Calculated properties

We ran r2SCAN on HSE06 geometries on Ga on Si's site next to interstitial H in α-quartz SiO2 (space group P3221) (charge -1, spin 1/2, about C1 symmetry, nucleus: O with 1 Si at 1.57 Å and 1 Ga at 1.82 Å, 1.82 Å from the atom with the most spin) (remark: this charge is never the stable one) and found that its ¹⁷O NQCC is -4.57 MHz and its local spin population from Voronoi analysis is 0.073 electrons.
When a vacancy of Hf in monoclinic HfO2 (space group P21/c) (charge -1, spin 1/2, about C1 symmetry, nucleus: O with 3 Hf at 2.06 to 2.09 Å, 2.89 Å from the atom with the most spin) is calculated with r2SCAN on HSE06 geometries (remark: the state is in doubt), the ¹⁷O NQCC is 0.79 MHz and the local spin population from Voronoi analysis is 0.017 electrons.